r2SCAN+U run on SrFe2SiO5 [#19] finished: largest atomic magnetic moment = 3.31 μB, saturation magnetization = 0.00 T, E(lowest non-FM order) − E(FM) = -34 meV per magnetic atom
DFT (r2SCAN) run on Ta3BN [#63] finished: shear modulus of elasticity = 169 GPa, elastic modulus (E) = 427 GPa
r2SCAN+U run on Ti2AsF [#65] finished: calculated E_gap = 0.00 eV
DFT (LDA) run on VPdAs [#189] finished: shear modulus of elasticity = 55 GPa, elastic modulus (E) = 149 GPa
r2SCAN+rVV10 run on K5Hg3Sn2Bi [#36] finished: crystallographic density Dx = 5.25 g/cm^3, energy above the convex hull of competing phases = 76 meV/atom, cohesive energy (E_coh) = 1.77 eV atom⁻¹, DOS(EF) = 0.04 per eV per atom
r2SCAN+rVV10 run on Bi2VTe5 [#12] finished: largest atomic magnetic moment = 2.46 μB, saturation magnetization = 0.00 T, E(lowest non-FM order) − E(FM) = -10 meV per magnetic atom
r2SCAN+U run on Ba2BiCoO5 [P1] finished: total magnetic moment per atom = 0.00 μ_B/atom
r2SCAN+rVV10 run on B3P2S [#166] finished: formation energy = -0.41 eV atom⁻¹
DFT (r2SCAN) run on yttrium zirconate (Y2Zr2O7) [#38], (031) surface plane finished: E_surf = 0.86 J/m²
DFT (r2SCAN) run on Li3YCo2Zr2N6 [#8] finished: calculated E_gap = 0.39 eV
DFT (r2SCAN) run on Tc3Rh [#194] finished: shear modulus of elasticity = 166 GPa, elastic modulus (E) = 421 GPa
DFT (r2SCAN) run on Mn2Fe2GaGe [P3m1] finished: formation energy = -0.08 eV atom⁻¹
DFT (r2SCAN) run on Mn2CrS3 [Ibam], (130) surface finished: E_surf = 0.54 J/m²
DFT (r2SCAN) run on Sr2FeAuS4 [#6] finished: total magnetic moment per atom = 0.00 μ_B/atom
DFT (r2SCAN) run on Nb6VGe(312) slab [#200] finished: E_vac − EF = 3.74 eV
r2SCAN+U run on Mg2MnVO4 [Pmma] finished: bulk elastic modulus = 168 GPa
r2SCAN+U run on Mo3O5 [C2/c] finished: total magnetic moment per atom = 0.00 μ_B/atom
DFT (r2SCAN) run on ZnGeSiO5 [P1] finished: crystallographic density Dx = 4.51 g/cm^3, energy above the convex hull of competing phases = 41 meV/atom, cohesive energy (E_coh) = 5.23 eV atom⁻¹
DFT (r2SCAN) run on YMn3Co2 [#65] finished: calculated E_gap = 0.00 eV
r2SCAN+rVV10 run on CPN3 [Pnma] finished: average volume per atom = 13.7 Å^3/atom
DFT (r2SCAN) run on CuSi2N3 [Cmc21] finished: bulk elastic modulus = 141 GPa
r2SCAN+rVV10 run on RbLiHfTeO6(11-23) slab [#146] finished: E_surf = 1.22 J/m²
DFT (r2SCAN) run on In7Ge3 [#119] finished: total magnetic moment per atom = 0.00 μ_B/atom
the RPA on the volume (on r2SCAN's orbitals) run on Cs5InTe4 [#23] finished: RPA equilibrium volume = 54.49 Å^3/atom